Computed values

r²SCAN predicts that Hf3Zr2In2 in C2/m has a states at the Fermi level per eV per atom of its element (Hf 5d) of 0.86, a states at the Fermi level per eV per atom of its element (Zr 4d) of 0.76, a states at the Fermi level per eV per atom of its element (In 5s) of 0.020 and a states at the Fermi level per eV per atom of its element (In 5p) of 0.34. r²SCAN gives RbLiS in P4/nmm a mean Bader basin volume (Rb) of 28.1 Å³, a mean Bader basin volume (Li) of 3.7 Å³ and a mean Bader basin volume (S) of 38.8 Å³. r²SCAN predicts that UCr5P3 in P21/m has a sizes of spin moments (with spin-orbit coupling, U) of 1.75 μB. r²SCAN+U+rVV10 shifted to the HSE06 gap gives RbBa2CrBr8 in P2/m a refractive index at long wavelengths of 1.85, an electronic permittivity of 3.43, a refractive index at 589 nm of 1.91, a birefringence at long wavelengths of 0.031, a birefringence at 589 nm of 0.035 and a Abbe number of 16. r²SCAN gives LaIrPdGe2 in P4/nmm a plasma frequency of 4.17 eV, a rms Fermi velocity of 5.84 ×10⁵ m/s, a resistivity times mean free path of 17.2 ×10⁻¹⁶ Ω m², a lowest plasma frequency of 2.58 eV, a highest plasma frequency of 4.77 eV and a resistivity times mean free path along best axis of 13.0 ×10⁻¹⁶ Ω m². r²SCAN gives LaMg2GaGe in I4mm a bulk modulus of 62 GPa. r²SCAN gives NbRuPtGa in I-4m2 a volume of 15.1 Å³/atom. r²SCAN predicts that ZnP2N4 in R-3 has an electrons per atom (filled shells, Zn 3d) of 9.9, a band centre from the valence band top (filled shells, Zn 3d) of -5.35 eV, an electrons per atom (filled shells, P 3p) of 1.4, a band centre from the valence band top (filled shells, P 3p) of -7.23 eV, an electrons per atom (filled shells, N 2p) of 4.5 and a band centre from the valence band top (filled shells, N 2p) of -3.87 eV. HSE06 predicts that Np(HF2)F4 in C2/m has a calculated least direct gap of 3.74 eV. r²SCAN+rVV10 gives Sr6PdSb2 in P-62m a magnetisation of 0.026 T and a spin polarisation at Fermi level of -64 %. r²SCAN gives CaAu6Zn6 in P6/mmm a field gradient Vzz (Ca) of 0.86 ×10²¹ V/m², a field gradient's asymmetry (Ca) of 0.00, a quadrupole coupling size (Ca) of 0.851 MHz, a highest NQR line (Ca) of 0.182 MHz, a field gradient Vzz (Zn) of 2.56 ×10²¹ V/m² and a field gradient's asymmetry (Zn) of 0.52. r²SCAN predicts that Cm5Tc2O12 in C2/m has a mean Bader charge (Cm) of 2.13 e, a mean Bader charge (Tc) of 2.11 e and a mean Bader charge (O) of -1.24 e.